[GGA-PBEsol] monoclinic ordered LiInS0.5Te1.5 (space group C2, no. 5), Sb(Te) (site 1 of 2), 1 of 12 replaced: substitutional energy = 1.5 eV
[r²SCAN] monoclinic Ba4Ca2FeRuSe12 (space group C2/m, no. 12): magnetic moment per atom = 0.2 μB per atom